orthorhombic iridium monosilicide in Pnma, P_i center, most stable site, P takes a site of Si and pushes that atom out, P next to 6 Ir and 2 Si, host Si displaced off the lattice sites; r²SCAN; minimum P-Ir distance: 2.31 angstrom; minimum P-Si distance: 2.68 angstrom; off-center displacement of P from the vacancy at the nearest ideal Si site: 0.09 angstrom